* marcasite-type FeSe2 (Pnnm): r²SCANh θ_D 487 K [experimental value: Debye temperature 366 K (calorimetric, near 0 K, from T^3 law)]
* CaF2-type cobalt disilicide: HSE θ_D 543 K [experimental value: Debye temperature 520 K (calorimetric, low-temperature specific heat)]